First-principles data

- FeIr₂Sn₃ in Cmmm: LDA electronic density of states near the Fermi level (within about 0.2 eV) 0.936 states/eV per atom, spin polarization around the Fermi energy -67.29 %, maximum spin magnetic moment on a single atom 1.519 μ_B
- In3GaBi4 in P-43m: PBE electronic density of states near the Fermi level (within about 0.2 eV) 0.086 states/eV per atom
- hexagonal Sb2Te in P-3m1, +0.5% biaxial strain in the (0001) plane: PBE+D3(BJ) (remark: doubtful) electronic density of states near the Fermi level (within about 0.2 eV) 0.081 states/eV per atom
- Mo₂Re₂ZnAl in Cm, (100)-plane biaxial strain: +2.4%: revPBE electronic density of states near the Fermi level (within about 0.2 eV) 0.598 states/eV per atom
- Al₂GaPAs₂ in Immm, external pressure of 2 GPa: r2SCAN electronic density of states near the Fermi level (within about 0.2 eV) 0.357 states/eV per atom
- Ru₂Cl₅Br in Amm2, (001)-plane biaxial strain: +1.5%: PBE+D3(BJ) electronic density of states near the Fermi level (within about 0.2 eV) 0.761 states/eV per atom, avg. in-plane stress (+ = tension) 1.014 GPa
- In₂GaSe₂S₂ in P3m1, external pressure of 2 GPa: LDA electronic density of states near the Fermi level (within about 0.2 eV) 0.431 states/eV per atom
- HfSnSe₂Te₂, 2D sheet: PBEsol electronic density of states near the Fermi level (within about 0.2 eV) 0.188 states/eV per atom